First-principles data

r2SCAN+rVV10 gives a rearranged form of amorphous SiO2 with F, after replacing 4.1 O per nm² by 2 F each (1.45 nm² cell) (remark: a rebuilt layer, which a real surface needn't reach; one patch of a glass that a learned potential made) a mean Bader charge before the modification (surface Si bonded to 1 F of the added atoms) of 3.36 e, a mean Bader charge after the modification (surface Si bonded to 1 F of the added atoms) of 3.38 e, a mean length of the intact back bonds to O before the modification (surface Si bonded to 1 F of the added atoms) of 1.622 Å and a mean length of the intact back bonds to O after the modification (surface Si bonded to 1 F of the added atoms) of 1.608 Å.
r²SCAN gives a Cd$_{\mathrm{Hf}}$ center in monoclinic HfO$_{2}$ [P2$_{1}$/c] (spin magnetic moments of 1 and 0 μB in charge states -1 and -2, respectively) (remark: one charge is never the lowest (negative U); the host also self-traps holes; from an extrapolated curve; such barriers missed their lab check, and real ones can be far lower) a classical capture barrier from the configuration-coordinate curves (hole capture at charge -2) of 0.01 eV and a Marcus capture barrier (hole capture at charge -2) of 0.02 eV.